Calculations on the band of the O-H stretch of hydrogen-bonded OH bonded to Si (the lower in wavenumber of 2 such; one mode per cell) at the reacting site after the step O-SiH2I* + H2O → O-SiH2(OH)* + HI (earlier: SiH2I2 binds at O-H and loses I as HI) on α-cristobalite SiO2(101) slab bearing 4.9 single silanols (≡Si-OH) per square nanometer of surface (A_cell = 1.6 nm²) with DFT (PBEsol) (remark: not checked against measurements; the product may have lower forms; rough, from few k-points) yield an infrared intensity (per cell, summed over both in-plane directions) of 1300 km/mol.

With r²SCAN+rVV10, we obtain for the band of the O-H stretch of hydrogen-bonded OH bonded to Si (one mode per cell) at the reacting site after the step O-H* + Hf(NEtMe)4 → O-Hf(NEtMe)3* + HNEtMe on dimerized Si(100)-(2×1) slab with one Si–OH and one Si–H bond per dimer (all Si–OH on the same side of the row) (A_cell = 1.2 nm²) (remark: not checked against measurements; this method's intensities are noisy on Si and Ge, and weak ones by twofold or more; the product may have lower forms) an infrared intensity (per cell, field normal to the surface) of 320 km/mol.